First-principles data

Task: estimate the PET-OMat-S (machine-learned potential) result for ordered Ba₂AsCl₀.₂Br₀.₈ (R3̄m).
Answer: bulk modulus K 23 GPa